First-principles data

## elementary step Mo(CH2CHCHCH2)3* → Mo(CH2CHCHCH2)2(CH2CHCCH2)* + H* on CO-covered Mo(110) with 9.1 preadsorbed CO per nm², supercell area of 1.75 nm²
r2SCAN+rVV10//rev-vdW-DF2 results
remark: the same calculation in rev-vdW-DF2 missed its lab check on clean surfaces' barriers; it binds differently on the clean surface
change in apparent activation energy relative to the clean surface, both measured from the gas phase: 6.10 eV

## splitting of surface-bound SiHCl3 into adsorbed SiHCl2 and one chlorine adatom on the silicon-terminated (10-12) face of TaSi2 precovered with 15.7 fluorine atoms per square nanometer, supercell area of 1.53 nm²
rev-vdW-DF2 results
remark: this method missed its lab check on clean surfaces' barriers; the layer has a lower arrangement that the search missed; the surface itself rearranges; counts from the reactant's rearranged layer; the top may be too high, as its layer is in a higher form than the reactant's; the search may have missed a lower arrangement of the layer; may include a further rebuilding of the surface; further bonds break past the saddle; it binds differently on the clean surface
change in apparent activation energy relative to the clean surface, both measured from the gas phase: 2.28 eV

## reaction Ru(EtCp)(dmpd)* → Ru(dmpd)* + (EtCp)* on Ru(10-15) precovered with 1.2 dmpd per nm², 1.69 nm² cell, dmpd: 2,4-dimethylpentadienyl
rev-vdW-DF2 results
remark: this method missed its lab check on clean surfaces' barriers; the barrier may be far too high, as the path may not begin at the reactant's lowest pose; the clean surface's value is doubtful; it binds differently on the clean surface
change in apparent activation energy relative to the clean surface, both measured from the gas phase: 2.58 eV

## IrF6* + Si* → IrF5* + SiF* on Ir(211) (3.7 Si/nm² precoverage), supercell area of 1.09 nm²
rev-vdW-DF2 results
remark: this method missed its lab check on clean surfaces' barriers; only an estimate, as no saddle converged; the clean surface's value is doubtful; it binds differently on the clean surface
change in apparent activation energy relative to the clean surface, both measured from the gas phase: 0.10 eV

## the reaction Rh(C2H4)2(acac)* → Rh(C2H4)(acac)* + C2H4* on Rh(111) precovered with 10.2 O per nm², 1.57 nm² cell, acac: acetylacetonate
r2SCAN+rVV10//rev-vdW-DF2 results
remark: the same calculation in rev-vdW-DF2 missed its lab check on clean surfaces' barriers; the energy of spin polarization is rev-vdW-DF2's; the slab's lower magnetic state isn't used; it binds differently on the clean surface; the clean surface's value is doubtful
change in apparent activation energy relative to the clean surface, both measured from the gas phase: 2.09 eV

## reaction SiCH3* → CH3* + Si* on Si-terminated IrSi(011) (axes b < a < c) precovered with 12.7 Si per nm², supercell area of 1.57 nm²
optB88-vdW//rev-vdW-DF2 results
remark: the same calculation in rev-vdW-DF2 missed its lab check on clean surfaces' barriers
change in apparent activation energy relative to the clean surface, both measured from the gas phase: 0.95 eV

## reaction Cu(P(CH3)3)(Cp)* → Cu(P(CH3)3)* + (Cp)* on Al-terminated θ-CuAl2(001) precovered with 6.0 C2H5 per nm², supercell area of 1.83 nm²
r2SCAN+rVV10//rev-vdW-DF2 results
remark: the same calculation in rev-vdW-DF2 missed its lab check on clean surfaces' barriers; the saddle has no imaginary mode on a rigid slab; the surface itself rearranges; the layer rearranges into a higher form than its reference, and a lower one may exist; the search may have missed a lower arrangement of the layer; getting through the layer probably has a higher barrier; it binds differently on the clean surface
change in apparent activation energy relative to the clean surface, both measured from the gas phase: 2.78 eV

## the reaction SiH3CH3* → CH3* + SiH3* on Co/Si-terminated CoSi(100) precovered with 0.6 iPr-dad per nm², 1.56 nm² cell, iPr-dad: 1,4-diisopropyl-1,4-diazabutadiene
rev-vdW-DF2 results
remark: this method missed its lab check on clean surfaces' barriers; the barrier may be too high, as the path starts above the reactants' lowest state; the clean surface was searched harder than the layer; the clean surface's value is doubtful; the clean surface's cell may differ in width
change in apparent activation energy relative to the clean surface, both measured from the gas phase: 0.30 eV